1. amorphous InGaZnO4 bearing 6.9 OH groups per square nanometer, Cl atom (bonded to Ga) of intact adsorbed GaCl3, surface coverage 0.86 nm⁻²: r2SCAN+rVV10 (remark: one small patch, and a learned potential made the glass; the surface is metastable, as it has a lower form; at best metastable, as a reacted form is lower) r(Cl-Ga) 2.13 Å, height along the surface normal, measured from the adsorbate-free slab's topmost heavy atom 3.1 Å